At the HSE06 on r2SCAN geometries level, an O atom (bonded to 1 In, 1 Ga and 2 Zn; 3.00 Å from the defect) at an O vacancy holding two H (charge +2; as one H on metal and a hydroxyl; the missing O was bonded to 2 In and 1 Zn; nearest metals In at 2.0 Å, In at 2.1 Å, Zn at 2.3 Å, In at 3.2 Å and Zn at 3.3 Å) in a-In–Ga–Zn–O with cation ratio In:Ga:Zn = 5:1:3 (remark: such values missed their lab check; a learned potential made the glass) shows a ¹⁷O NMR quadrupolar coupling parameter C_Q of -1.92 MHz.

According to PBEsol ΔSCF on r2SCAN+rVV10 geometries, a Hf atom (in Cl2Hf; bonded to 2 Cl, and to 4 O of the surface) of the adsorbed product of the step HfCl3* → HfCl2* + Cl* (earlier: HfCl4 dissociates at its bond to Cl) on bare α-Al2O3(0001) (coverage 0.73 per nm²) (remark: its lab check passed, but had no case like this; its calibration, in a metal, may not carry over; the product may have lower forms; less sure for a transition metal in a compound) has a Hf 4f7/2 binding energy (referenced to the vacuum level of the adsorbate-free surface, calibrated to one measured line) of 22.17 eV.

At the ωB97X-D3(BJ) level, gaseous CoI3⁻ (quartet, anion of: cobalt triiodide) shows a vibrational wavenumber in the harmonic approximation (mode 1 out of 6, lowest first) of 41 1/cm, a vibrational wavenumber in the harmonic approximation (mode 2 out of 6, lowest first) of 42 1/cm, a vibrational wavenumber in the harmonic approximation (mode 3 out of 6, lowest first) of 80 1/cm, a vibrational wavenumber in the harmonic approximation (mode 4 out of 6, lowest first) of 139 1/cm, a vibrational wavenumber in the harmonic approximation (mode 5 out of 6, lowest first) of 263 1/cm and a vibrational wavenumber in the harmonic approximation (mode 6 out of 6, lowest first) of 263 1/cm.

At the DFT-r2SCAN level, monoclinic (P21/c) HfO2 with Si on 6.25% of the cation sites (clamped to the polar phase's (001) plane at 0% biaxial strain, in its own lowest orientation, one quasi-random Hf30Si2O64 cell) (remark: not checked against measurements) shows a computed electronic band gap (counting any defect levels) of 4.78 eV.

According to DFT-PBEsol, the band of the rock of PH2 bonded to Si (one mode per cell) at the reacting site after the step PH3(g) → PH2* + H* (at the two atoms of one dimer (bare Si and bare C)) on bare Si(001)-2×1 (cell area 2.4 nm²) (remark: not checked against measurements; the product may have lower forms; rough, from few k-points) has an IR band intensity per simulation cell (sum over both field directions parallel to the surface) of 80 km/mol.

According to DFT-HSE06, wurtzite AlN co-doped with 12.5% Mg and 12.5% Zr on the cation sublattice, with the dopants filling adjacent basal planes one after another (no applied stress or strain, modeled with an Al36Mg6Zr6N48 cell) has an open-circuit LA velocity along c, v_L^D of 9.63 km/s.

According to PBE0-D3(BJ)//ωB97X-D3(BJ), the gas-phase bond fission of TaCl2 yielding TaCl + Cl (remark: not checked against measurements; includes a large, rough spin-orbit shift; a ground state's spin is unsure) has a BDE at 0 K of 5.28 eV.

At the PBE0-D3(BJ) level, the gas-phase reaction BCl2(NEtMe) → BCl(NEtMe) + Cl shows a r(B-Cl), leaving ligand, reactant geometry of 1.770 angstrom, a total Mayer-Wiberg bond order to the leaving ligand of 1.11, a relaxed force constant of the cleaved bond, before cleavage of 321 N/m, a q_Bader(leaving ligand) in the reactant of -0.72 e and an electronic dissociation energy to unrelaxed fragments of 506 kJ mol⁻¹.

According to ωB97M-V/SMD//B3LYP-D4, Ge–Si bond breaking mediated by two HF in the SiGe model compound GeH2(SiH3)-SiH3 in water (extra explicit H2O: 3, etchant: 1 mol/L, preassociated, pathway: direct, no adduct) (remark: this method missed its lab check) has a reactant complex (RC) electronic energy relative to infinitely separated reactants of -21.2 kJ mol⁻¹, an electronic energy of the transition state relative to the separated reactants (Ge-F forms, Ge-Si breaks and 4 H transfers) of 133.5 kJ/mol and a ΔE_elec of the product complex vs. separated reactants of -22.8 kJ mol⁻¹.

At the LC-ωPBE-D3(BJ)/SMD//B3LYP-D4 level, the aqueous cleavage of the Y-O bond of Y(OH)2(H2O)-OSi(OH)3 (a cluster model of a silicate of Y) by HF2⁻ (3 further explicit waters, etchant at 1 mol/L, a path on which the metal first binds the new group) (remark: this method missed its lab check; includes the metal's uptake of water; the metal may hold too few waters; forms with a further bridge, which can be much lower, were left out) shows a relative Gibbs energy of the pre-reactive complex (25 °C, separated reactants as zero) of -62.6 kJ mol⁻¹, a G(TS1) − G(separated reactants) for Y–F formation at 25 °C of -54.8 kJ mol⁻¹, a Gibbs free energy of the first intermediate (bond intact, new non-water ligand on the metal) relative to the separated reactants at 25 °C of -87.2 kJ mol⁻¹, a ΔG of TS2 vs. separated reactants (Y–F formation, 25 °C) of -64.8 kJ mol⁻¹, a free energy of intermediate 2, with the bond unbroken and a new non-aqua ligand on the metal centre, relative to the isolated reactants at 25 °C of -103.1 kJ mol⁻¹ and a free energy of the third transition state (2 hydrogen transfers) relative to the isolated reactants at 25 °C of -86.9 kJ mol⁻¹.

According to ωB97X-D3(BJ), gaseous Ge(CF3) (name: (trifluoromethyl)germanium) has a r(Ge-C) of 2.057 angstrom.

At the HSE06-D3(BJ)//r2SCAN+rVV10 with a CCSD(T) cluster correction level, the etch step (*N)3Si(NH2) + HF(g) + HF(g) → (*N)2SiF(NH2) + *NH + HF(g) (HF breaking the Si-N back bond, with a second HF as the proton's relay) on β-Si3N4(10-10) with NH2 and NH coverages of 4.5 and 4.5 nm⁻² (1.32 nm² surface cell) (remark: r2SCAN+rVV10 missed its lab check on barriers; a higher saddle may lie on the way; a lower adsorbed state, with the proton already passed, may exist; a lower path may exist; a proton is already shared or passed in the adsorbed state; the saddle covers only a later part of the step) shows an activation barrier relative to the adsorbed reactants of 2.07 eV.

At the r2SCAN-D4//ωB97X-D3(BJ) level, the gas-phase oxidative addition Pt(CH3)2(cod) + H2O → PtH(CH3)2(cod)(OH) (cod: 1,5-cyclooctadiene) (remark: the same calculation in ωB97M-V missed its lab check on activation energies) shows a H(TS) − H(separated reactants) at 298 K on the singlet (S = 0) surface of 173.5 kJ mol⁻¹.

According to ωB97M-V/SMD//B3LYP-D4 with 12 explicit outer waters, [WO2(OH)(H2O)3]⁺ dissolved in water (singlet octahedral complex) has a mean sum of IAO partial charges on the outer water molecules of 0.54 e.

At the ωB97X-D3(BJ) level, gaseous Rh(hfac)(cod)⁻ (doublet, anion of: (1,5-cyclooctadiene)(hexafluoroacetylacetonato)rhodium) shows a Rh–O interatomic distance (central atom to ligand) of 2.031 angstrom, a smallest rhodium–carbon internuclear separation (central atom to ligand) of 2.078 angstrom, a maximum Rh–C distance (central atom to ligand) of 2.095 angstrom, an O-Rh-O bond angle of 93 degrees and a O-Rh-cod angle of 133 degrees.

At the r2SCAN+rVV10 level, iPrOH adsorbed on bare Ru(0001) (coverage 0.99 per nm², intact) shows a deformation energy of the surface of 0.03 eV, a deformation energy of the adsorbate of 0.05 eV, an adsorbate-slab interaction energy, excluding deformation energies of -1.18 eV and a nonlocal correlation contribution to the adsorption energy (dispersion) of -0.40 eV.

According to DFT-r2SCAN, Cu (space group Fm-3m) (under a constant hydrostatic tension of 2 GPa, in tension along [111], other stresses relaxed, stress and strain counted from the hydrostatic state) (remark: past the first instability in r2SCAN) has an enthalpy change ΔH at a tensile strain of 12.5% of 95.0 meV per atom, an enthalpy change ΔH at a tensile strain of 15% of 128.8 meV per atom, an enthalpy change ΔH at a tensile strain of 15.6% of 137.1 meV per atom, an enthalpy change ΔH at a tensile strain of 16.2% of 146.1 meV per atom, an enthalpy change ΔH at a tensile strain of 17.5% of 164.2 meV per atom and an enthalpy change ΔH at a tensile strain of 20% of 201.3 meV per atom.

At the ωB97M-V//ωB97X-D3(BJ) level, gaseous SiF(NHMe) (name: fluoro(methylamido)silicon) shows a ground-state multiplicity of 1.

At the DFT-HSE06 level, V_O with added N near the a-Al2O3/a-InGaZnO4 interface (2.5 Å from interface 2 on the amorphous InGaZnO4 side) (remark: one site in one model) shows a total spin magnetisation in charge state +3 of 2 Bohr magnetons, a minimum bond length at the N atom (N–O bond), charge state +3 of 1.214 angstrom, an intrinsic atomic orbital (IAO) partial charge of N in charge state +3 of -0.15 e and a Hirshfeld spin population of the most spin-polarized atom, N, charge state +3 of 0.88 Bohr magnetons.

At the ωB97M-V//PBE0-D3(BJ) level, the gas-phase reaction Cr(CO)5(PMe3) → Cr(CO)5 + PMe3 (remark: this method missed its lab check) shows a bond dissociation enthalpy (BDE) at 298 K of 193.3 kJ mol⁻¹, a G(products) − G(reactants) at 298 K and 1 bar of 145 kJ mol⁻¹, a G(products) − G(reactants) at 500 K and 1 bar of 111 kJ mol⁻¹ and a G(products) − G(reactants) at 700 K and 1 bar of 77 kJ mol⁻¹.

According to transition-state theory on optB88-vdW//r2SCAN+rVV10 (no better than guessing on published processes), the initial uptake of (2,4-dimethylpentadienyl)(ethylcyclopentadienyl)ruthenium after the inhibitor butylphosphonic acid (100 Pa; a full layer wherever it stays) on Ru(0001) (bare) versus SiOCH, represented by methylated amorphous SiO2 with 2.8 Si–CH3 and 1.4 OH per nm² (precursor partial pressure 10 Pa) (remark: r2SCAN+rVV10 missed its lab check on sticking probabilities; first steps on ideal surfaces, not a film's selectivity; one patch of a glass that a learned potential made; the slab may have a lower form; this approach missed its lab check on selectivity; uptake on Ru(0001) may be too low; uptake on SiOCH is rough) has a log10[uptake rate on Ru(0001) / uptake rate on SiOCH] at 150 °C of -66.9 and a log10[uptake rate on Ru(0001) / uptake rate on SiOCH] at 250 °C of -54.0.

According to ωB97M-V/C-PCM//B3LYP-D4, OH⁻-mediated Si–N bond breaking in the Si(NHSiH3)F2-NHSiH3 cluster model of silicon nitride in water (microsolvated by 3 extra waters, 1 mol/L etchant, associative route, not the most favorable path found) (remark: this method missed its lab check; ωB97M-V's Si-N barriers are far below those from measured etch rates) has a free energy of activation ΔG_act (25 °C, max. rise from reactants or any prior minimum) of 54.2 kJ mol⁻¹.

At the harmonic transition-state theory on RPBE//rev-vdW-DF2 level, the reaction Rh(CH2CHCH2)3* → Rh(CH2CHCH2)2* + CH2CHCH2* on Rh(111) precovered with 3.8 NH per nm² (1.57 nm² cell) (remark: only an estimate, as no saddle converged; may be too fast, as any rise to the separated fragments isn't counted; the reactant is unbound in this method, so this means little) shows a log10(k_f/s⁻¹) at 200 °C of 7.0, a log10(k_f/s⁻¹) at 300 °C of 8.1 and a log10(k_f/s⁻¹) at 400 °C of 8.8.

At the DFT (LDA) level, lanthanum- and gallium-doped Pca2_1 Hf0.5Zr0.5O2 with the two dopants on 3.12% and 3.12% of the cation sites respectively and 1.56% of the O sites vacant for charge compensation (stress-free, one Hf15Zr15LaGaO63 SQS, monodomain, 1 = long axis, 3 = polarization direction with fluorite as the nonpolar reference) (remark: not checked against measurements) shows an elastic stiffness constant C11 of 375 GPa, an elastic stiffness constant C22 of 356 GPa, an elastic stiffness constant C33 of 344 GPa, an elastic stiffness constant C23 of 114 GPa, an elastic stiffness constant C13 of 114 GPa and an elastic stiffness constant C12 of 150 GPa.